Task: estimate the r2SCAN result for Be$_{2}$GaN (space group P6$_{3}$/mmc).
Answer: ρ$_{calc}$ 4.23 g/cm³, energy relative to competing phases 325 meV atom⁻¹, cohesive energy E$_{c}$ 4.24 eV per atom and D(E$_{F}$) 0.20 per eV per atom

Task: estimate the r2SCAN+rVV10 result for Ni2Zr3S6 (space group R3c).
Answer: ρ$_{calc}$ 4.83 g/cm³, energy relative to competing phases 6 meV atom⁻¹ and cohesive energy E$_{c}$ 5.72 eV per atom

Task: estimate the r2SCAN+rVV10 result for Li$_{5}$Sr$_{3}$Si$_{4}$ (space group P$\bar{6}$).
Answer: ρ$_{calc}$ 2.39 g/cm³, energy relative to competing phases 202 meV atom⁻¹, cohesive energy E$_{c}$ 2.97 eV per atom and D(E$_{F}$) 0.20 per eV per atom

Task: estimate the r2SCAN+rVV10 result for NiAs-type MgTe (space group P63/mmc).
Answer: ρ$_{calc}$ 4.85 g/cm³, energy relative to competing phases 23 meV atom⁻¹ and cohesive energy E$_{c}$ 3.17 eV per atom
Experiment gives MgTe (phase not stated) a cohesive energy of 2.86 eV per atom (heats of formation). Experiment gives MgTe (wurtzite, P63mc) a density of 3.85 g/cm³.

Task: estimate the PBEsol result for Li$_{3}$Ti$_{4}$O$_{8}$ (space group P$\bar{4}$m2).
Answer: ρ$_{calc}$ 4.16 g/cm³, energy relative to competing phases 20 meV atom⁻¹ and D(E$_{F}$) 0.36 per eV per atom

Task: estimate the r2SCAN+rVV10 result for CdGeTe$_{2}$ (space group R3m).
Answer: ρ$_{calc}$ 5.54 g/cm³, energy relative to competing phases 209 meV atom⁻¹ and cohesive energy E$_{c}$ 2.68 eV per atom

Q: What does r2SCAN give for LuOSe (space group C2/m)?
A: The ρ$_{calc}$ is 8.39 g/cm³, the energy relative to competing phases is 194 meV atom⁻¹ and the cohesive energy E$_{c}$ is 5.83 eV per atom.

Q: What does r2SCAN give for KSr$_{2}$P (space group R$\bar{3}$m)?
A: The ρ$_{calc}$ is 2.03 g/cm³, the energy relative to competing phases is 50 meV atom⁻¹, the cohesive energy E$_{c}$ is 2.70 eV per atom and the D(E$_{F}$) is 0.53 per eV per atom.

Q: What does r2SCAN give for Gd$_{2}$CuTiO$_{6}$ (space group P2$_{1}$/m)?
A: The ρ$_{calc}$ is 7.44 g/cm³, the energy relative to competing phases is 33 meV atom⁻¹ and the cohesive energy E$_{c}$ is 6.42 eV per atom.

Q: What does r2SCAN give for Hf$_{4}$Si$_{3}$AsTe$_{4}$ (space group P2$_{1}$/m)?
A: The ρ$_{calc}$ is 8.17 g/cm³, the energy relative to competing phases is 16 meV atom⁻¹, the cohesive energy E$_{c}$ is 5.11 eV per atom and the D(E$_{F}$) is 0.17 per eV per atom.

Task: estimate the r2SCAN+rVV10 result for ScTh$_{2}$O$_{2}$S$_{3}$ (space group I4/mmm).
Answer: ρ$_{calc}$ 7.10 g/cm³, energy relative to competing phases 81 meV atom⁻¹, cohesive energy E$_{c}$ 6.96 eV per atom and D(E$_{F}$) 0.33 per eV per atom

Q: What does r2SCAN give for La$_{3}$Ir (space group Pnma)?
A: The ρ$_{calc}$ is 7.95 g/cm³, the energy relative to competing phases is -3 meV atom⁻¹, the cohesive energy E$_{c}$ is 5.26 eV per atom and the D(E$_{F}$) is 0.98 per eV per atom.